First-principles data

crystal & space group & system & functional & unrelaxed formation energy [eV] & change of net moment [μB] \\
\hline
CaCu2Si2 & I4/mmm & neutral vacancy on the copper sublattice, Cu-rich limit & r2SCAN & 1.52 & 0.0 \\